gaseous InCl2(NMe3), name: dichloro(trimethylamine)indium
functional: ωB97M-V//ωB97X-D3(BJ)
In 5s share of the extra electron's orbital in the relaxed anion: 46 %
Cl 3p share of the extra electron's orbital in the relaxed anion: 29 %
In 5p share of the extra electron's orbital in the relaxed anion: 16 %
root-mean-square radius of the extra electron's orbital in the relaxed anion: 2.2 Å

gaseous [InCl3]2, name: indium trichloride dimer
functional: ωB97M-V//ωB97X-D3(BJ)
In 5s share of the extra electron's orbital in the relaxed anion: 44 %
Cl 3p share of the extra electron's orbital in the relaxed anion: 35 %
In 5p share of the extra electron's orbital in the relaxed anion: 15 %
share of the extra electron's orbital in the relaxed anion that lies outside the free atoms' occupied shells: 5 %
root-mean-square radius of the extra electron's orbital in the relaxed anion: 2.2 Å